DFT (r2SCAN) run on zinc-blende InP (space group F-43m), interstitial He, in the lowest form on its migration path (remark: a rival form or path lies close; this method missed its lab check) finished: diagonal component of the isotropic elastic dipole tensor, P11 = P22 = P33 (charge state 0, positive for lattice expansion) = 1.7 eV
DFT (r2SCAN) run on ZnTe (space group F-43m), Bi on Zn's site, in its lowest form at each charge (remark: not checked against measurements) finished: principal value of the isotropic elastic dipole tensor, P, for q = +1 and EF = E_VBM (positive = expansive) = 10.1 eV
hybrid DFT (HSE06) run on MgO (space group No. 225), Rh substitutional on Mg, most stable geometry for each charge state (remark: not checked against measurements) finished: principal value of the isotropic elastic dipole tensor, P, for q = +1 and EF = E_VBM (positive = expansive) = 0.7 eV
DFT (r2SCAN) run on fcc Ag, substitutional Be (remark: the same calculation in PBEsol missed its lab check) finished: isotropic elastic dipole (positive for lattice expansion) = -4.6 eV